Simulation summary

Formula, Symmetry, Case, Theory, Result
SnPdPt2(0 0 1) slab, "P4/mmm, tetragonal", "top layer a half layer of PdSn, then 2 Pt", r²SCAN, displacement of surface palladium atoms away from the middle of the slab -0.25 Å; displacement of surface tin atoms away from the middle of the slab -0.25 Å
Mn3B4, Immm, "(112) surface, ending in B over MnB", r²SCAN, displacement of surface boron atoms away from the middle of the slab -0.07 Å
CoAg2Ba2O2Se2(1 0 5) slab, "I4/mmm, tetragonal", "top layer a half layer of O, then Ag", r²SCAN, displacement of surface oxygen atoms away from the middle of the slab -0.51 Å
PdSe2O6(0 0 1) slab, "P21/c, monoclinic", "top layer O, then Se", r²SCAN, displacement of surface oxygen atoms away from the middle of the slab -0.14 Å
Nb2Se9(1 0 -1) slab, "P-1, triclinic", "top layer Se, then Se and Se", r²SCAN+rVV10, displacement of surface selenium atoms away from the middle of the slab 0.01 Å
LaSbTe(0 0 1) slab, "P4/nmm, tetragonal", "top layer Te, then La", r²SCAN+rVV10, displacement of surface tellurium atoms away from the middle of the slab 0.11 Å
AlPt5P(1 0 1) slab, "P4/mmm, tetragonal", "top layer a half layer of Pt, then Pt and Pt", r²SCAN, displacement of surface platinum atoms away from the middle of the slab -0.21 Å
Sn4Mn4La3(1 0 0) slab, "Immm, orthorhombic", "top layer Sn4Mn4La3, then Sn4Mn4La3", r²SCAN, displacement of surface manganese atoms away from the middle of the slab -0.10 Å; displacement of surface tin atoms away from the middle of the slab 0.07 Å